PBE run on Ti-Nb-Sn compound Ti₃Nb₃Sn₂ [R32] finished: E_form = -0.24 eV/atom
HSEsol run on cesium tantalum nitride CsTaN₂ [I4̄2d] finished: volume per atom = 20.6 Å³ per atom
r2SCAN run on NaTmPt4 [F-43m] finished: crystal density = 15.09 g/cc, density of states at the Fermi level = 0.836 per eV per atom
r2SCAN run on Zr-Co-Ga compound ZrCo₆Ga₆ [Immm] finished: crystal density = 8.26 g/cc, ΔE vs. competing phases = -10 meV per atom, E_coh per atom = 4.22 eV/atom, density of states at the Fermi level = 0.25 per eV per atom
r2SCAN run on technetium manganese phosphide TcMnP₂ [Pmn2₁] finished: maximum local magnetic moment = 2.65 μ_B, saturation magnetisation μ_0M_s = 0.51 T, unsigned degree of spin polarisation at EF = 29 %, energy by which FM order is favored over the best competing order = 29 meV per magnetic atom
r2SCAN+rVV10 run on NaLiMn2N2 [P4mm] finished: maximum local magnetic moment = 3.34 μ_B, saturation magnetisation μ_0M_s = 0.00 T, energy by which FM order is favored over the best competing order = -633 meV per magnetic atom
PBE run on rubidium yttrium hydride Rb₃Y₂H₈ [I4/mmm] finished: volume per atom = 17.6 Å³ per atom
r2SCANh run on ScWCl6 [Fm-3m] finished: computed minimum direct energy gap = 1.98 eV, crystal density = 3.11 g/cc